Computed values

At the DFT (LDA) level, rhombohedral Li2SnMoO6 (R-3, No. 148) shows a frequency of the lowest Γ-point optical mode (negative values denote imaginary frequencies) of 159.8 cm-1 and a mean electronic dielectric constant ε_∞ of 5.686.
According to EAM (force field), tetragonal Co3Ni4Cu (P4mm, No. 99) (+2% uniaxial strain along [100], other dimensions held) has an energy difference ΔE with respect to the unstrained lattice of 3.804 meV/atom and a uniaxial stress (+ tensile, − compressive) of 5.235 GPa.
At the DFT (LDA) level, AuGaTe2 (P3m1) (+1% biaxial strain in the (0001) plane) shows a (0001) out-of-plane strain of -0.794 %.
According to PW91, hexagonal WN2 (P63/mmc, No. 194) has a computed band gap of 1.22 eV.
At the SevenNet-l3i5 (machine-learned potential) level, monoclinic InGa3Al2P6 (Pm, No. 6) (+0.5% uniaxial strain along [010]) shows an energy difference ΔE with respect to the unstrained lattice of 0.179 meV/atom and a uniaxial stress (+ tensile, − compressive) of 0.518 GPa.
According to DFT-PBEsol, trigonal La2O2Se (P-3m1, No. 164) (+1% biaxial strain in the (10-10) plane, other dimensions held) has a hole effective mass m_h* harmonically averaged over directions of 0.951 mₑ, an energy difference ΔE with respect to the unstrained lattice of 2.629 meV/atom and a mean in-plane stress (negative in compression) of 2.211 GPa.
At the DFT-HSE06 level, a free-standing 2D crystal of AsI3 shows a conduction band minimum below the vacuum level of 3.95 eV.
At the DFT-PBE level, monoclinic Ti4HCl (P2/m, No. 10) shows a volume per atom of 14.4 Å^3/atom.
At the revPBE level, tetragonal Sc2PCl3 (P4/mmm, No. 123) (+3% uniaxial strain along [110], other dimensions held) shows an average DOS within approximately ±0.2 eV of the Fermi level of 0.361 states/eV per atom, an energy difference ΔE with respect to the unstrained lattice of 6.578 meV/atom and a uniaxial stress (+ tensile, − compressive) of 2.986 GPa.
At the DFT-PBEsol level, MnCoAl2 (P4/mmm) (+2.4% biaxial strain in the (110) plane) shows a volume per atom of 12.1 Å^3/atom.
At the DFT (LDA) level, a free-standing 2D crystal of CoTiO2Br2 (+1% uniaxial strain in its plane, at right angles to a shortest lattice vector) shows a magnetic moment of 0.50 μ_B/atom.
According to DFT-PBE, tetragonal ordered Ba0.5Sr0.5RuO3 (P4/mmm, No. 123) (-3% biaxial strain in the (001) plane) has a (001) out-of-plane strain of 2.926 %.
According to DFT-PBEsol, rhombohedral YSc2In2N5 (R-3m, No. 166) (-2% uniaxial strain along [1-100]) has an avg. transverse strain ε_T of 0.518 %.
At the PET-OMat-S+D3(BJ) (machine-learned potential) level, rhombohedral ordered Mg0.75Zn0.25O (R-3m, No. 166) shows a polycrystalline shear modulus in the Voigt-Reuss-Hill approximation of 103.4 GPa, a Hill-averaged Young's modulus of 257.0 GPa, a C11 of 321.4 GPa, a C12 of 92.94 GPa, a C13 of 84.12 GPa and a C33 of 336.9 GPa.
At the DFT-PBEsol level, tetragonal ordered Cu3Ta0.5Nb0.5S4 (P-42m, No. 111) shows a crystal density of 4.697 g/cm^3, a ⟨d_NN⟩ of 2.319 Å, a lattice constant a of 5.442 Å, a cell parameter along the c axis of 10.88 Å and an average S-site bond length (4 nearest neighbors) of 2.332 Å.
According to r²SCAN+SOC, orthorhombic ordered PtGe0.5Si0.5 (Pmn21, No. 31) (-1% biaxial strain in the (010) plane) (remark: doubtful: it includes the strain energy of another functional's geometry) has an energy difference ΔE with respect to the unstrained lattice of 3.921 meV/atom.